formula & space group & case & theory & result \\
\hline
O8SiSn6 & No. 186 & (10-10) slab & r²SCAN & E_surf 0.24 J m⁻² \\
(CH3NH3)2ZnBr4 & No. 64 & - & HSE06+D3 & ΔEf -0.50 eV/atom \\
langasite-type Ga3NbO14Si2Sr3 & - & - & r²SCAN & magnetic moment per atom 0.00 μB/atom \\
BaCu2GeSe4 & No. 152 & - & r2SCANh & magnetic moment per atom 0.00 μB/atom \\